First-principles data

Task: estimate the SCAN result for SnIn₂ZnSb₄ (space group Fmm2).
Answer: calculated band gap 0.00 eV

Task: estimate the hybrid DFT (HSE06) result for SnAg₂GeSi₂P₆ (space group P1) (P1 order with 57% unlike pairs).
Answer: calculated band gap 0.43 eV